Calculated properties

In-Ga-Zn oxide (amorphous, 3:1:2 metal atomic ratio), O atom (of a hydroxyl; neighbours Zn at 2.08 Å (which has 5 O), In at 2.16 Å (6 O); H at 0.976 Å; 0.98 Å from the defect) at interstitial H (charge +1; as a hydroxyl; nearest metals In at 2.4 Å, In at 2.4 Å, Ga at 2.4 Å, Zn at 2.6 Å and Zn at 3.2 Å), 1 eV broadening, energies calibrated against the measured ZnO peak
functional: r²SCAN with half a core hole
remark: such values missed their lab check; a learned potential made the glass
onset of the O K-edge absorption (where the cross-section reaches 0.25 Mb): 533.19 eV
centroid of the O K-edge absorption (over 528 to 548 eV): 539.74 eV
peak energy of the O K-edge absorption (1st of 2 peaks): 537.2 eV
peak energy of the O K-edge absorption (2nd of 2 peaks): 540.6 eV

bixbyite In2O3, nitrogen incorporated on the oxygen sublattice complexed with hydrogen in an interstitial position, spin state with total moment 1 μB for defect charge +1 and 0 μB for defect charge 0, metastable form of the defect at charge 0
functional: r²SCAN
remark: one charge is never the lowest (negative U); the host also self-traps holes; such energies were too low in their lab check
vertical emission energy if radiative (hole capture at charge 0): 0.13 eV

vapor-phase conversion of RuCl4 into RuHCl4I via HI oxidative addition
functional: transition-state theory with Eckart tunneling on r²SCAN-D4//ωB97X-D3(BJ)
remark: the same calculation in ωB97M-V missed its lab check on rates; a ground state's spin is unsure; spin-contaminated; needs a change of spin, so may be far slower; a far lower saddle may exist; may be far slower at low pressure; a path in another spin may be far faster
log10 of the rate constant in cm³ molecule⁻¹ s⁻¹ (100 °C, triplet path, high-pressure limit): -23.3
log10 of the rate constant in cm³ molecule⁻¹ s⁻¹ (200 °C, triplet path, high-pressure limit): -20.9
log10 of the rate constant in cm³ molecule⁻¹ s⁻¹ (300 °C, triplet path, high-pressure limit): -19.3
log10 of the rate constant in cm³ molecule⁻¹ s⁻¹ (400 °C, triplet path, high-pressure limit): -18.2

Al1 N1, hafnium incorporated on the aluminum sublattice, charge -1, spin 1, about Cs symmetry, nucleus: Hf with 5 N at 2.06 to 2.80 Å, part of the defect and with the most spin
functional: HSE
remark: hardly checked against measurements for such a metal; the ground state is unsure; the orbital term is left out, and may be large; the isotropic part lacks core polarization
principal ¹⁷⁷Hf hyperfine value (smallest in size): 64.7 MHz
principal ¹⁷⁷Hf hyperfine value (middle in size): 74.0 MHz
principal ¹⁷⁷Hf hyperfine value (largest in size): 109 MHz